tetragonal Ca4Zr3O10 (space group I4/mmm, tetragonal) was studied in DFT (PBEsol), where its hole effective mass (harmonic mean over directions) equals 1.382 m0.

Within r2SCAN+D3(BJ), monoclinic C6H6F8O6 (space group C2/c, monoclinic) (at p = 4 GPa) (remark: doubtful) is found to have a hole effective mass (harmonic mean over directions) of 1.826 m0.

Within optB86b-vdW+U, triclinic ordered LiIn0.5Al0.5S0.5Se1.5 (space group P1, triclinic) is found to have a hole effective mass (harmonic mean over directions) of 0.632 m0.

Within TASK, CsTaN2O8 (space group C2/m) (remark: doubtful) is found to have a hole effective mass (harmonic mean over directions) of 3.311 m0.